Calculated properties

r2SCAN+rVV10 gives EtSH adsorbed on amorphous Si2N2O with 1.7 NH2, 3.4 OH and 3.4 NH per nm² (molecular adsorbate, areal density 0.85 nm⁻²) (remark: one small patch, and a learned potential made the glass; the surface is metastable, as it has a lower form) a closest H···N hydrogen-bonding contact, adsorbate S-H as donor of 2.25 angstrom and a largest Δr(S–H) upon adsorption of 0.012 angstrom.
r²SCAN gives GaAs:Be (F-43m, N_Be = 6.9×10²⁰ cm⁻³, 3.12% of Ga sites) (neutral dopants in a periodic supercell, undoped r2SCAN lattice parameters) (remark: the same calculation in HSE06 missed its lab check) a SOC correction to m*_opt for the undoped host with rigid bands filled to the same hole density of 23 %.
HSE gives the Σ67 (337)[1-10] symmetric tilt grain boundary in diamond-cubic Si (remark: from thin grains and few k-points, so it can be tenths of an eV off; a lower structure may exist; may depend on the cell's size) a calculated band gap of 1.33 eV, an E_HOMO − E_VBM,bulk of -0.14 eV and a lowest unoccupied level with respect to the bulk conduction band bottom of 0.05 eV.
rev-vdW-DF2 predicts that AlH(N(CH3)2)* → AlH* + N(CH3)2* on Al/Rh-terminated RhAl(110) has a d_TS(Al-N), breaking bond of 2.65 angstrom, a TS imaginary mode frequency with a frozen slab (absolute value) of 143 cm-1, a total net Bader charge of the adsorbed species in the TS geometry of 0.40 e and a zero-point energy contribution to the forward activation barrier of -0.02 eV.
HSE06-D3(BJ)//r2SCAN+rVV10 predicts that the reaction Cl* + H* → HCl(g) (recombinative desorption) at neighbouring atoms of two dimers in one row (Si-Cl and Si-H) on otherwise clean Si(001)-2×1 with one Ga atom in the nearest like top site not bonded to the site (2.36 nm² simulation cell) (remark: r2SCAN+rVV10 missed its lab check on barriers; the saddle may be that of another motion) has an E_act of 2.39 eV, an E_b,rev referenced to the adsorbed products of 0.13 eV and an overall kinetic barrier for reaction and desorption (largest cumulative climb between any state and a later one) of 2.70 eV.
r2SCAN+rVV10 gives α-cristobalite SiO2(101) with 4.9 F per nm² (1.63 nm² cell) a valence band edge of the slab, referenced to the vacuum level of -9.39 eV and a lowest unoccupied state of the slab, referenced to the vacuum level of -2.32 eV.
rev-vdW-DF2//r2SCAN+rVV10 gives the reaction N-H* + butanal → N-(butanal·H)* on amorphous Si3N4 film surface with NH2 and NH site densities of 4.3 and 4.3 nm⁻², respectively (1.16 nm² periodic slab model) (remark: r2SCAN+rVV10 missed its lab check on barriers; its edge-sharing tetrahedra may be unusually reactive; one patch of a glass that a learned potential made; the slab has a lower form) an activation energy from the adsorbed state of 0.63 eV and a transition-state energy relative to the separated reactants of 0.01 eV.
HSE06 on r2SCAN geometries predicts that an In atom (with a share of the trapped electrons; neighbours O at 2.09, 2.25 and 2.32 Å; H at 2.21 Å; nearest metal In at 2.88 Å; 1.92 Å from the defect) at an O vacancy holding one H (charge -1; as H on metal; the missing O was bonded to 3 In; nearest metals In at 1.9 Å, In at 2.2 Å, In at 2.4 Å, In at 2.5 Å and Ga at 3.6 Å) in a-In–Ga–Zn–O with cation ratio In:Ga:Zn = 5:1:6 (remark: such values missed their lab check, which had only other elements; a learned potential made the glass; it may ionize in a larger cell; metals trap two of the electrons, and in HSE06 such forms are almost never as stable as charge +1; includes a lasting rearrangement of the glass) has a C_Q(¹¹⁵In) of -392 MHz and a quadrupolar asymmetry parameter η_Q of 0.51.
r2SCAN+rVV10 predicts that the rock-salt phase of Al0.75Sc0.25N containing 18.8 at.% Ca (cation basis) with a compensating N-site vacancy fraction of 6.25% (zero external stress, random alloy modelled by one Al27Sc12Ca9N45 SQS) has a volume/cation of 21.62 Å^3.
r²SCAN gives interstitial F at the coincidence interface of B20 CoSi(001) with N-terminated TiN(111) (most stable interstitial site, one solute atom per 1.15 nm², matched at 6:15 surface cells, rotated by 0°, TiN strained by 1.5% and -2.4%) (remark: not checked against measurements; an idealized interface, with no sites tried inside the TiN; may not be fully relaxed; the host has moments that may be an artifact; the interface was relaxed in a higher electronic state) a ΔE for moving the solute from an interstitial site in bulk CoSi to the segregation site (negative = downhill) of -4.14 eV.
r²SCAN gives an In atom (bonded to 5 O; 3.77 Å from the defect) at interstitial H (charge -1; as H on metal; nearest metals Zn at 1.6 Å, Zn at 1.7 Å, Zn at 2.6 Å, Zn at 2.6 Å and Zn at 2.8 Å) in In-Zn-O in the amorphous phase (In:Zn at. ratio 1:3) (remark: not checked against measurements; a learned potential made the glass; usually not the lowest form at this charge; includes a lasting rearrangement of the glass; without the cell's charged background, about 0.2 eV higher per unit of positive charge; with the core hole its sign may differ) an initial-state chemical shift of the In 1s binding energy from its mean in the defect-free film of 0.12 eV and a defect-induced initial-state shift in the In 1s binding energy of the same atom of -0.07 eV.
r2SCAN with HSE06 band edges predicts that Mg_Y in bixbyite O3Y2 (substitutional on Wyckoff site 24d with 6 oxygen atoms around it at a mean 2.28 Å, each species in equilibrium with its pure element) (remark: not checked against measurements) has a midgap formation energy of 4.03 eV and a q minimizing the formation energy E_f(q) at E_F = E_g/2 above the VBM of -1 e.
LAK on r2SCAN geometries gives an O atom (bonded to 1 In and 2 Ga; 3.41 Å from the defect) at an O vacancy (charge +2; the missing O was bonded to 2 Ga and 1 Zn; nearest metals Ga at 2.3 Å, Zn at 2.6 Å, Ga at 3.0 Å, Ga at 3.4 Å and Zn at 3.4 Å) in glassy InGaZnO4 (remark: such values missed their lab check; a learned potential made the glass) a ¹⁷O C_Q of 3.64 MHz.
r2SCAN+rVV10 gives wurtzite-type Al0.75Sc0.25N containing Si at 6.25% of cation sites and charge-balancing cation vacancies at 2.08% of cation sites (zero external stress, random alloy modelled by one Al32Sc12Si3N48 SQS) (remark: not checked against measurements) an a-axis lattice parameter of 3.212 angstrom and a c-axis length of 4.992 angstrom.
dielectric-dependent range-separated hybrid r2SCAN predicts that isolated Pd adatom on an unsupported hBN monolayer has a stable defect charge q (E_F = midgap) of 0.00 e, a highest stable charge state of 1 e and a q_min (stable charge states) of -1 e.
r2SCAN+rVV10//rev-vdW-DF2 gives the reaction Ru(C2H5)Cp(CO)2* + O* → Ru(C2H4)Cp(CO)2* + OH* on Ru(10-15) precovered with 5.9 O per nm² (periodic surface cell of 1.69 square nanometres) (remark: the same calculation in rev-vdW-DF2 missed its lab check on clean surfaces' barriers; the layer rearranges into a higher form than its reference, and a lower one may exist; the search may have missed a lower arrangement of the layer; the clean surface was searched harder than the layer; the clean surface's cell may differ in width; it binds differently on the clean surface) an E_TS(covered) − E_TS(clean), both relative to the gas phase of 1.84 eV.
B2GP-PLYP-D3(BJ)//ωB97X-D3(BJ) gives the gas-phase dissociation SiH(NHtBu) → Si(NHtBu) + H (remark: not checked against measurements) a D_0 of 3.12 eV.
PBE0-D3(BJ)//ωB97X-D3(BJ) gives the reactant complex of the gas-phase reaction MoH2Cp2 + SiH3NHSiH3 → MoH(N(SiH3)2)Cp2 + H2 (singlet; second reactant: a molecular model of an imide bridge; surface modeled: silicon nitride) (remark: not checked against measurements) a H(298 K) − ΣH(free reactants, 298 K) of -33.6 kJ mol⁻¹.
ωB97M-V//ωB97X-D3(BJ) predicts that gas-phase bond cleavage in MgH(OH)⁻ yielding Mg(OH) + H⁻ (remark: not checked against measurements) has an energy of dissociation at 0 K of 2.37 eV.
r2SCAN-D4//ωB97X-D3(BJ) gives the gas-phase dissociation SiMe(OH) → SiMe + OH (remark: not checked against measurements) a D_0 of 5.08 eV.
r2SCAN+rVV10 gives atomic F on the bare rutile GeO2(110) surface (θ = 0.93 nm⁻²) (remark: not checked against measurements; a self-trapped state could be lower; the gap nearly closes, so it's sensitive to the cell and method; depends on the slab's thickness) an adsorption energy, defined as E(adsorbate/surface) − E(surface) − E(free adsorbate) of -2.41 eV and an adsorption energy relative to ½ F2 of -1.54 eV.
r2SCAN+rVV10 predicts that Te-doped monoclinic ZrO2 (P21/c) with 6.25% of cation sites substituted (zero external stress, random alloy modelled by one Zr30Te2O64 SQS) has a ⟨ε^S⟩, static relative permittivity of 20.7, a lowest principal clamped static permittivity ε^S of 17.3, an intermediate principal component of the static permittivity tensor (clamped) of 22.0 and a highest principal static relative permittivity at constant strain of 22.6.
HSE gives interstitial-type O defect near the boundary of non-crystalline HfO2 on non-crystalline In3GaZn2O8 (5.8 Å into the amorphous In3GaZn2O8 from interface 2, bonded to 1 O at charge +2, bonded to 1 Ga + 2 In + 1 Zn at charge -2) (remark: one site in one model; the defect moves or rebonds away from this site; this method missed its lab check) an isotropic O-17 hyperfine coupling constant of the atom with the largest spin density, charge state -1 of -60.7 MHz.
PBE0-D3(BJ) gives gaseous YCl3(OMe2) a central-atom-to-ligand Y-Cl distance of 2.461 angstrom, a central-atom-to-ligand Y-O distance of 2.291 angstrom, an IAO atomic charge at the Y centre of 1.22 e and a Bader charge of the central Y atom of 2.16 e.
r2SCAN-D4//ωB97X-D3(BJ) predicts that the gas-phase dissociation furan → C4H3O (SMILES [c]1ccoc1) + H (remark: not checked against measurements) has a D_0 of 4.90 eV.
r²SCAN predicts that an O atom (of a hydroxyl; neighbours Ga at 1.92 Å (which has 4 O), Zn at 2.04 Å (4 O), In at 2.47 Å (6 O); H at 1.002 Å; 1.0 Å from the defect) at interstitial H (charge +1; as a hydroxyl; nearest metals Zn at 2.2 Å, Ga at 2.4 Å, In at 2.5 Å, In at 2.8 Å and In at 2.9 Å) in a-In–Ga–Zn–O with cation ratio In:Ga:Zn = 5:1:3 (remark: not checked against measurements; a learned potential made the glass; without the cell's charged background, about 0.2 eV higher per unit of positive charge; with the core hole its sign may differ) has an initial-state chemical shift of the O 1s binding energy from its mean in the defect-free film of 0.71 eV and a defect-induced initial-state shift in the O 1s binding energy of the same atom of 1.35 eV.
r²SCAN gives a Ga atom (with a share of the trapped electrons; neighbours O at 1.91, 1.91 and 2.02 Å; nearest metal In at 2.86 Å; 1.4 Å from the defect) at an O vacancy (charge 0; the missing O was bonded to 1 In, 1 Ga and 1 Zn; nearest metals Ga at 1.4 Å, In at 1.8 Å, Zn at 2.4 Å, Zn at 3.2 Å and Zn at 3.3 Å) in a-In–Ga–Zn–O with cation ratio In:Ga:Zn = 1:1:2 (remark: such values missed their lab check; a learned potential made the glass) a ⁷¹Ga quadrupolar coupling constant C_Q of -22.4 MHz and a quadrupolar asymmetry parameter η_Q of 0.74.
r2SCAN-D4/SMD//B3LYP-D4 predicts that the water-induced splitting of the Si–N linkage of Si(OH)3-NHSiF3 (a molecular model of silicon nitride) in aqueous media (associative reaction in pure water with 3 more waters included explicitly) (remark: this method missed its lab check; the change with temperature is unreliable; ωB97M-V's Si-N barriers are far below those from measured etch rates) has a log10 of the Eyring rate constant per bond (s⁻¹) in pure water at 80 °C of 0.8 and a log10 of the Eyring rate constant per bond (s⁻¹) in pure water at 160 °C of 1.2.
CCSD(T)//PBE0-D3(BJ) predicts that the gas-phase reaction MoOF4 + SiH4 → Mo(O)HF3 + SiH3F (remark: not checked against measurements) has a reaction enthalpy at 298 K of -17.9 kJ mol⁻¹.
ωB97M-V//ωB97X-D3(BJ) gives the gas-phase dissociative ionization e⁻ + GaCl2(NSi2H6) → GaCl(NSi2H6)⁺ + Cl + 2 e⁻ (remark: not checked against measurements) a thermochemical reaction threshold ΔE(0 K) of 11.57 eV.
r2SCAN with HSE06 band edges + a hydrogenic model with r2SCAN's band mass predicts that C_Ga in GaN (dopant-favourable growth limit, (Δμ_C, Δμ_Ga) = (0, -0.27) eV with respect to the elements) (remark: not checked against measurements) has a formation energy at the VBM for charge state 0 of 5.83 eV.
PBEsol on r2SCAN+rVV10 geometries predicts that an Al_Hf + V_O complex at the (010)-plane 180° domain wall in Pca2₁ orthorhombic Hf0.5Zr0.5O2 (tetragonal pattern maintained, in-register polar layers, cation planes alternating along the c axis, defect charge +1, sites (0, 0, 0) and (0.25, -0.25, 0.25) in nonpolar parent coordinates, O site with CN = 3, DW area per defect 53 Å², DW motion keeping each O in its cation tetrahedron) (remark: not checked against measurements; the defect partly reverses its neighbours; the wall slides freely from some places; only estimated from the clean wall's barrier; uncorrected for its images' field, which can attract the wall) has an E_a for domain-wall motion past the defect (overall, easy direction) of 0.411 eV and an overall energy barrier for the domain wall to pass the defect, harder direction of 1.049 eV.